Simulation summary

r2SCAN+rVV10 gives Sc4MgIn3 [I4/mmm] an atomic volume of 22.1 Å3/atom.

r2SCAN predicts that Co5Al6 [P-3m1] has an atomic volume of 12.3 Å3/atom.

r2SCAN gives the (01-2) surface of ZnSnGeAsP [P1] (remark: may be polar) a surface energy γ of 0.58 J m⁻².

r2SCAN predicts that Fe7Mn6 [I4/mmm] has a ρ of 7.27 g cm⁻³, an energy above the lowest-energy combination of other phases of 27 meV atom⁻¹, an energy of cohesion of 3.98 eV per atom and a N(EF) of 0.66 per eV per atom.